Calculated properties

With HSE06, we obtain for B_N–B_N in hexagonal boron nitride (at the measured lattice, charge +1, spin 1/2, about Cs symmetry, nucleus: B with 3 N at 1.40 to 1.43 Å, 3.83 Å from the atom with the most spin) a boron-11 quadrupole coupling constant (QCC) of 3.91 MHz, an EFG asymmetry (Vxx − Vyy)/Vzz of 0.04, a spin density integrated over the atom's Voronoi cell of 0.000 electrons, a s-orbital spin population in the atom's PAW sphere of -0.001 electrons and a Np↑ − Np↓ in the atom's PAW sphere of -0.002 electrons.